YScTl2Te4 (P2/m) / MS1 / harmonic mean of the directional hole effective masses 0.189 mₑ